formula	space group	functional	result
Ga2Sc7Te2	Imm2	r2SCAN	Te 5s orbital occupancy per atom 1.7; centroid of the occupied Te 5s PDOS (E_F = 0) -12.72 eV; Te 5p orbital occupancy per atom 4.6; centroid of the occupied Te 5p PDOS (E_F = 0) -4.45 eV
Sr2LiNH2	Pnma	r2SCAN	hole effective mass along [010] 2.8 m₀; m_h* (∥ a) 10 m₀
Ba2Ag4GeBi3	P-4m2	r²SCAN+rVV10	V/N 27.3 Å³/atom
ZrSc6Y2	P-62m	r2SCAN	Y 4d orbital occupancy per atom 2.4; centroid of the occupied Y 4d PDOS (E_F = 0) -0.99 eV; Sc 3d orbital occupancy per atom 1.8; centroid of the occupied Sc 3d PDOS (E_F = 0) -0.85 eV; Zr 4d orbital occupancy per atom 3.4; centroid of the occupied Zr 4d PDOS (E_F = 0) -0.98 eV
Zr2Mn4Al3C3	C2/c	r2SCAN	electronic DOS at the Fermi energy 0.35 per eV per atom
NaTlCaO3	P21/m	r2SCAN	V/N 13.7 Å³/atom
AlFeNb	P-62m	r2SCAN	product of resistivity and electron mean free path along the least favourable axis 137 ×10⁻¹⁶ Ω m²
YLaSe2	R-3m	r²SCAN+rVV10	principal EFG component V_zz at the Se site 0.01 ×10²¹ V/m²
Ga4Ru5Mn	P4/mmm	r2SCAN	shear elastic modulus 111 GPa; modulus of elasticity in tension 285 GPa; Poisson's ratio ν 0.29; density ρ 10.4 g/cm^3; bulk modulus of elasticity 222 GPa; universal anisotropy index A^U 0.25
Sr3Ga3Ge2SbO14	P321	r2SCAN	principal EFG component V_zz at the Sr site 4.11 ×10²¹ V/m²; EFG asymmetry (Sr) 0.45; modulus of the strontium nuclear quadrupole coupling e²Qq/h 30.3 MHz; highest ν_NQR(Sr) 4.96 MHz; principal EFG component V_zz at the Ga site -6.43 ×10²¹ V/m²; EFG asymmetry (Ga) 0.13
PON	Cc	r2SCAN	m_n* at 15° to the bc-plane normal 0.70 m₀; effective mass m_n* for electrons 15° away from the c axis 1.3 m₀; electron effective mass m_e* along the b direction 1.7 m₀
TiBO3	C2/c	r²SCAN+U	density ρ 3.73 g/cm^3